Formula & Symmetry & Case & Method & Remark & Result \\
\hline
CrSbF$_{6}$ & No. 148 & using the MoSbF$_{6}$ cell parameters & PBEsol0 & doubtful: it relaxed to a cell whose proportions differ from the given one's by over 8% & lowest optical phonon at the zone centre (negative if imaginary) 50.03 cm⁻¹ \\
Ga$_{3}$InN$_{4}$ & No. 160 & sheared by +2.25% between the [1$\bar{1}$00] and [11$\bar{2}$0] axes & GFN1-xTB (tight binding) & - & lowest optical phonon at the zone centre (negative if imaginary) 58.98 cm⁻¹ \\
In$_{2}$Au$_{2}$S$_{3}$Se & No. 5 & - & HSE06 & - & lowest optical phonon at the zone centre (negative if imaginary) 46.76 cm⁻¹ \\
In$_{2}$Pt$_{2}$CdMg & No. 115 & - & HSE06 & - & lowest optical phonon at the zone centre (negative if imaginary) 74.36 cm⁻¹ \\
GaO & No. 71 & at a pressure of 4 GPa & PBEsol & - & lowest optical phonon at the zone centre (negative if imaginary) 159.1 cm⁻¹; mean lattice thermal conductivity at 300 K 18.69 W/(m K); mean lattice thermal conductivity at 300 K with a single isotope of each element 18.85 W/(m K) \\
Y$_{6}$TeS$_{12}$ & No. 148 & - & PET-OMat-S (machine-learned potential) & - & lowest optical phonon at the zone centre (negative if imaginary) 73.39 cm⁻¹ \\
BaB$_{2}$HfO$_{6}$ & No. 148 & +2% axial strain along [11$\bar{2}$0] at fixed cross-section & PBEsol & - & lowest optical phonon at the zone centre (negative if imaginary) 71.50 cm⁻¹ \\
Zr$_{2}$Cu & No. 12 & - & EAM (force field) & - & lowest optical phonon at the zone centre (negative if imaginary) 64.59 cm⁻¹ \\
Ga$_{3}$InAsSb$_{3}$ & No. 160 & ε$_{biax}$ = -4.5% in the (0001) plane, all other strains zero & r2SCAN & - & lowest optical phonon at the zone centre (negative if imaginary) 27.20 cm⁻¹ \\
MgAg2TiS4 & I-42m & - & r2SCAN & - & lowest optical phonon at the zone centre (negative if imaginary) 48.34 cm⁻¹; mean electronic relative permittivity 6.595; long-wavelength refractive index (mean over directions) 2.568 \\
GaS & No. 166 & sheared by +1.5% between the [11$\bar{2}$0] and [0001] axes & rVV10 & - & lowest optical phonon at the zone centre (negative if imaginary) 70.72 cm⁻¹ \\
SnCSi & No. 164 & - & PBEsol & - & lowest optical phonon at the zone centre (negative if imaginary) 71.01 cm⁻¹ \\
TiS & No. 187 & - & GFN1-xTB (tight binding) & - & lowest optical phonon at the zone centre (negative if imaginary) 240.4 cm⁻¹ \\
Al$_{2}$In$_{2}$P$_{3}$Sb & No. 8 & using the In$_{2}$Al$_{2}$As$_{3}$Sb cell parameters & PBEsol & - & lowest optical phonon at the zone centre (negative if imaginary) 56.79 cm⁻¹ \\
Pb2ZrTiO6 & Cm & -4.5% biaxial strain in the (010) plane, other dimensions held & HSE06 & - & lowest optical phonon at the zone centre (negative if imaginary) 35.67 cm⁻¹ \\
Tl$_{2}$SiSe$_{3}$ & No. 2 & -0.8% (001) biaxial strain & SevenNet-0 (machine-learned potential) & - & lowest optical phonon at the zone centre (negative if imaginary) 17.91 cm⁻¹ \\